Simulation summary

1. KNa3O2 (space group R-3m): r²SCAN+rVV10 crystal density 2.44 g/cc, E_coh 2.95 eV/atom
2. C3H7O3Br (space group P1): r²SCAN+D4 crystal density 1.83 g/cc, formation energy with respect to competing phases 365 meV atom⁻¹
3. RbAg2SbTe3 (space group Cm): r²SCAN+rVV10 crystal density 6.05 g/cc, E_coh 2.84 eV/atom
4. CsInI3 (space group Pm-3m): r²SCAN+rVV10 crystal density 4.74 g/cc, E_coh 2.64 eV/atom, DOS at E_F 0.224 per eV per atom
5. CsTlTiO3 (space group Cmcm): r2SCAN crystal density 5.92 g/cc, formation energy with respect to competing phases 2 meV atom⁻¹, E_coh 5.01 eV/atom
6. NiPtZn2 (space group Pbcm), spin polarization neglected: r²SCAN+rVV10 crystal density 12.28 g/cc, E_coh 3.92 eV/atom, DOS at E_F 0.444 per eV per atom
7. KNiCoF6 (space group Cccm): r²SCAN+U crystal density 3.73 g/cc, formation energy with respect to competing phases 43 meV atom⁻¹
8. MnSi2B2O8 (space group P321): r²SCAN+U crystal density 3.30 g/cc
9. Fe2SiO4 (iron orthosilicate) (space group R3m): r2SCAN crystal density 4.93 g/cc, formation energy with respect to competing phases 77 meV atom⁻¹, E_coh 5.66 eV/atom; vs lab value: Fe2SiO4 (fayalite, Pnma): density 4.35 g/cm³ (293 K)
10. La2NiScO6 (space group P21/c): r2SCAN crystal density 6.45 g/cc, formation energy with respect to competing phases 48 meV atom⁻¹, E_coh 6.47 eV/atom
11. TlMnBr3 (space group Pnma): r²SCAN+U crystal density 5.61 g/cc, formation energy with respect to competing phases 29 meV atom⁻¹; vs lab value: density 5.77 g/cm³ (NH4CdCl3 type, X-ray density)
12. AgBiSe2 (silver bismuth selenide) (space group R-3m): r²SCAN+rVV10 crystal density 8.03 g/cc, E_coh 3.10 eV/atom; vs lab value: AgBiSe2 (P-3m1): density 7.95 g/cm³ (300 K, X-ray density)